According to TASK, Nb$_4$N$_5$ [I4/m, #87] has a density of states within about 0.4 eV of the Fermi energy of 0.205 states/eV per atom. At the r²SCAN level, D022 VPd$_3$ [I4/mmm, #139] shows a density of states within about 0.4 eV of the Fermi energy of 0.905 states/eV per atom, a near-E$_F$ spin polarization of 36.58 % and a largest single-site spin moment (m$_{max}$) of 1.472 μB. According to HSE06, a neutral Nb vacancy in Ti2NbB4 [Immm] (35-atom cell) has a density of states within about 0.4 eV of the Fermi energy of 0.268 states/eV per atom. At the WC level, Au substituting for Pd (site 2 of 5) in ScPd14Zn [P4/mmm] (7.14% Au) shows a density of states within about 0.4 eV of the Fermi energy of 1.004 states/eV per atom. At the PBEsol level, a Cd atom occupying an Au lattice site in Y$_3$AuZn$_2$ [P$\bar{3}$m1, #164] (site fraction 1/6) shows a density of states within about 0.4 eV of the Fermi energy of 0.836 states/eV per atom. According to r²SCAN, full-Heusler MnCo$_2$Al (remark: doubtful: two programs disagree under PBEsol) has a density of states within about 0.4 eV of the Fermi energy of 0.740 states/eV per atom. At the r²SCAN level, Ti$_3$WCo$_2$ [P4/mmm, #123] shows a density of states within about 0.4 eV of the Fermi energy of 0.882 states/eV per atom. At the HSE06 level, Ba$_4$SrSn$_3$O$_{12}$ [Im$\bar{3}$m, #229] shows a density of states within about 0.4 eV of the Fermi energy of 0.663 states/eV per atom. According to vdW-DF-cx, La substituting for Ba in Ba3SrAs [R-3m] (1 in 21) has a density of states within about 0.4 eV of the Fermi energy of 1.044 states/eV per atom. According to vdW-DF-C09, a Ga atom occupying an Al lattice site in ScZrNi$_4$Al$_2$ [P$\bar{6}$m2, #187] (12.5% Ga doping) has a density of states within about 0.4 eV of the Fermi energy of 0.645 states/eV per atom. At the mBEEF level, NbNi$_6$In [P4/mmm, #123] shows a density of states within about 0.4 eV of the Fermi energy of 0.455 states/eV per atom. According to LDA, famatinite Cu$_3$SbS$_4$ [I$\bar{4}$2m, #121] has a density of states within about 0.4 eV of the Fermi energy of 0.255 states/eV per atom.